r2SCAN run on ordered Sc0.375In0.375Ga0.25N (space group P2/m) finished: average volume per atom = 11 Å³ per atom